{"compound": "Ta2Sn3S3Se7", "space_group": "P3m1, #156", "method": "PET-OMat-S (machine-learned potential)", "remark": "doubtful: it includes the strain energy of another functional's geometry", "E_f [eV/atom]": -0.50}
{"compound": "CaPd2SiP", "space_group": "I4mm, #107", "method": "HSE06", "remark": "doubtful: it includes the strain energy of another functional's geometry", "E_f [eV/atom]": -0.95}
{"compound": "Hf4FeCu3", "space_group": "Pmmm, #47", "method": "MACE-MPA-0 (machine-learned potential)", "E_f [eV/atom]": -0.17}
{"compound": "MgAuBi", "space_group": "P6_3/mmc, #194", "method": "PET-OMAD-S (machine-learned potential)", "E_f [eV/atom]": -0.15}
{"compound": "TaPt2S2Se4", "space_group": "P3m1, #156", "method": "HSE06", "remark": "doubtful: it includes the strain energy of another functional's geometry", "E_f [eV/atom]": -0.61}
{"compound": "YLuTa2N4O2", "space_group": "Fmm2", "method": "r2SCAN+rVV10", "remark": "doubtful: it includes the strain energy of another functional's geometry", "E_f [eV/atom]": -2.19}
{"compound": "Zr4CrFe3", "space_group": "P4/mmm", "method": "r2SCAN", "remark": "doubtful: the cell isn't fully relaxed", "E_f [eV/atom]": 0.01}
{"compound": "B1 ZrN", "method": "RPA@PBEsol", "remark": "doubtful: it includes the strain energy of another functional's geometry", "E_f [eV/atom]": -1.83, "measured": "formation enthalpy -87 kcal/mol (298 K)"}
{"compound": "CdMg3Se2Te2", "space_group": "R3m", "method": "HSE06", "E_f [eV/atom]": -1.06}
{"compound": "Nb2Rh2TlSb", "space_group": "I-42d, #122", "method": "MS0", "E_f [eV/atom]": -0.44}
{"compound": "NiGaSi2O6", "space_group": "R3, #146", "system": "R3 order with 23% unlike pairs", "method": "r2SCAN", "E_f [eV/atom]": -2.07}
{"compound": "NaCuSe", "space_group": "Cmme, #67", "method": "PBEsol", "E_f [eV/atom]": -0.47}
{"compound": "Sr2CuO2ClBr", "space_group": "I4mm, #107", "method": "GAM", "E_f [eV/atom]": -1.78}
{"compound": "SrY2S4", "space_group": "P2/m, #10", "method": "r2SCAN", "E_f [eV/atom]": -2.43}
{"compound": "YPdAl5", "space_group": "P4/mmm, #123", "method": "PBEsol", "E_f [eV/atom]": -0.54}
{"compound": "Ta2AlC MAX phase", "method": "PBEsol", "E_f [eV/atom]": -0.58}